Calculated properties

At the LAK on r2SCAN geometries level, an O atom (bonded to 2 In and 1 Zn; to 3 In and 1 Zn without the defect; 2.66 Å from the defect) at an O vacancy holding one H (charge +1; as H on metal; the missing O was bonded to 4 In; nearest metals In at 2.2 Å, In at 2.3 Å, In at 2.5 Å, In at 2.5 Å and Ga at 3.5 Å) in low-density amorphous InGaZnO4 (5.53 g/cm³) (remark: such values missed their lab check; a learned potential made the glass) shows a quadrupole coupling C_Q of ¹⁷O of 4.37 MHz.